Simulation summary

clean (111) surface of copper, surface Cu atom (bonded to 9 Cu, and to S of the adsorbate; 0.1 Å above the adsorbate-free surface's top heavy atom) beside intact adsorbed PhSH, surface coverage 1.14 nm⁻²
functional: PBEsol ΔSCF on r2SCAN+rVV10 geometries
remark: its lab check passed, but had no case like this
Cu 2p3/2 BE (vs. EF, one-point calibration to experiment): 932.78 eV
Cu 2p3/2 binding energy shift relative to the substrate peak: -0.03 eV